First-principles data

HfO2(-111) (monoclinic, hydroxylated, 2.3 terminal OH nm⁻² + 2.3 bridging OH nm⁻²), C atom (in COS; bonded to O and S, and to O of the surface) of reacted COS (turned into CHO2S (with OH from the slab, on Hf)), adsorption density 0.76 nm⁻²
functional: HSE06 ΔSCF on r²SCAN+rVV10 geometries
remark: its lab check passed, but had no case like this; other products may be lower; less sure, as electrons probably drifted into a level that the hole pulls down
BE(C 1s) relative to E_vac of the surface prior to adsorption (single-line experimental calibration): 294.52 eV

CH3OH* on Rh(211) with C5H5 preadsorbed at 1.7 nm⁻², slab area 1.78 × 10⁻¹⁴ cm² per cell
functional: rev-vdW-DF2
remark: this method missed its lab check on clean surfaces; the search may have missed a lower arrangement of the layer
adsorption energy, with more negative values meaning stronger binding: -0.71 eV